## tetragonal RhPt2Zn4 (I4/mmm)
r2SCAN+D3(BJ) results
D(E) averaged from about 0.4 eV below to about 0.4 eV above E_F: 0.265 states/eV per atom

## rhombohedral Ti3ZnN (R-3m)
r2SCAN+D3(BJ) results
D(E) averaged from about 0.4 eV below to about 0.4 eV above E_F: 0.656 states/eV per atom

## orthorhombic SrNbB4 (Cmmm)
AM05 results
D(E) averaged from about 0.4 eV below to about 0.4 eV above E_F: 0.278 states/eV per atom

## hexagonal Ti4InGeN2 (P-6m2), S_N center, 1 in every 8 substituted
LDA results
D(E) averaged from about 0.4 eV below to about 0.4 eV above E_F: 0.608 states/eV per atom

## hexagonal SrAu6Ga4 (P-6m2), neutral Va_Ga center (8-fold site), supercell size: 33 atoms
HSE06 results
D(E) averaged from about 0.4 eV below to about 0.4 eV above E_F: 0.301 states/eV per atom

## Y5SnSi2 (I4/mcm), neutral Si vacancy, 32-atom cell
r²SCAN results
D(E) averaged from about 0.4 eV below to about 0.4 eV above E_F: 0.954 states/eV per atom

## monoclinic Mg3Ag2Ga9 (C2/m), Pb_Ag center, 1 in every 4 substituted
HSEsol results
D(E) averaged from about 0.4 eV below to about 0.4 eV above E_F: 0.289 states/eV per atom

## Ti10CuSb5 (C2)
LDA results
D(E) averaged from about 0.4 eV below to about 0.4 eV above E_F: 1.001 states/eV per atom